Simulation summary

With DD-RSH-CAM, we obtain for a P_{Si} center in Hf1 Ru2 Si1 (Fm-3m) a (+/0) donor level above the valence band of 0.64 eV and a donor ionization energy (+/0) of 0.00 eV.
Calculations on a Ti_{i} center in 1T-TiS2 with HSE06 (remark: further charges may be stable) yield a (+/0) donor level above the valence band of 0.62 eV and a donor ionization energy (+/0) of 0.00 eV.
With HSE06, we obtain for ordered Hf0.5Zr0.5O2(001) surface (P21) (terminated by O over O and Zr, from the bulk band edges) a CBM depth below vacuum of 2.85 eV.
With r²SCAN with HSE06 band edges, we obtain for a Ge_{As} center in As2 O5 (P41212) (Wyck. 4a, frac. coords. 0.1 0.1 0) an acceptor ionization energy (0/−) of 1.52 eV and a (0/−) acceptor level below the conduction band of 2.16 eV.